{"formula": "amorphous InGaZnO4", "case": "reaction In-O + HCl → In-Cl + H-O of one molecule with one In-O bond, at one 2.09 Å bond picked for a low transition state and for a low product, with the attacked In bonded to 5 O, and the leaving O to 1 Zn and 2 In at angles of 93° and 132° to the bond, before the molecule comes", "xc": "r2SCAN+rVV10", "remark": "a learned potential made the glass", "net Bader charge of the indium atom under attack [e]": 1.92, "AIM charge on the departing oxygen atom [e]": -1.24}